Simulation summary

Calculations on rhombohedral SrAl₂B₂O₇ [R32] with GGA-PBEsol yield an enthalpy of formation of -2.91 eV/atom.
Calculations on Pt3Zn3Al2 [R3m] with PET-OMAD-S (machine-learned potential) yield an elastic stiffness coefficient c44 of 16.15 GPa.
Calculations on orthorhombic In₃GaTe₂Se₂ [F222] with LAK yield a theoretical bandgap of 0.41 eV.
With LDA, we obtain for rhombohedral Hf₂Nb₃C₂N₃ [R3m] (at 6 gigapascals) an electronic DOS in a window of about ±0.2 eV centered on the Fermi energy of 0.310 states/eV per atom.
With HSE, we obtain for rhombohedral ScGa₂AlO₆ [R3] a theoretical bandgap of 5.58 eV.
With PBE+U, we obtain for hexagonal Mn₂Se₃O₉ [P6₃/m] a volume of 16.1 Å3/atom.
With PBE+D3(BJ), we obtain for tetragonal SrCd₂Ag [P4/mmm] (remark: doubtful: it includes the strain energy of another functional's geometry) an enthalpy of formation of -0.15 eV/atom.
With SevenNet-l3i5 (machine-learned potential), we obtain for tetragonal MoNbCN [P4/mmm] a VRH shear modulus G of 76.70 GPa, a polycrystalline Young's modulus (Hill) of 212.9 GPa, an elastic stiffness coefficient c11 of 412.8 GPa, an elastic stiffness coefficient c12 of 341.4 GPa, an elastic stiffness coefficient c13 of 176.5 GPa and an elastic stiffness coefficient c33 of 638.5 GPa.